DFT results

Crystal, Case, Theory, Remark, Result
"Ge(111), with one H on each top Ge atom", "etch step (*Ge)SiF3 + HCl(g) → *GeH + SiClF3(g) (HCl breaking the last Si-Ge back bond), 1.25 nm² cell", r²SCAN+rVV10, -, "μ⊥(TS) − μ⊥(initial surface) per cell, positive toward the vacuum -0.25 e Å; Hirshfeld charge of the reacting Ge in the TS 0.05 e; Hirshfeld charge of the reacting Si in the TS 0.50 e; Hirshfeld charge of the reacting Cl in the TS -0.16 e; Hirshfeld charge of the reacting H in the TS -0.02 e; change in supercell dipole along the outward surface normal, from the pre-reaction surface to the post-reaction surface free of gaseous products 0.27 e Å"
amorphous SiO2 with 4.1 OH per nm², "etch step (*O)3SiF + CF4(g) → (*O)2SiF2 + *OCF3 (CF4 breaking the Si-O back bond), at the Si that starts bonded to F at 1.58, O at 1.60, O at 1.61 and O at 1.63 Å, whose 1.63 Å bond breaks, 1.45 nm² cell", r²SCAN+rVV10, "one patch of a glass that a learned potential made; one site of one small amorphous model; the reference surface relaxed to a lower form; the surface is metastable, as it has a lower form", change Δp in the outward component of the cell's electric dipole moment from the starting surface to the final state with products adsorbed -0.12 e Å